DFT results

| Formula | Space group | Method | Calculated band gap [eV] |
|---|---|---|---|
| CoCrO4 (cobalt(II) chromate) | Cmcm, #63 | HSE06 | 2.6 |
| Li3TaS4 | P-43m, #215 | HSE06 | 4.2 |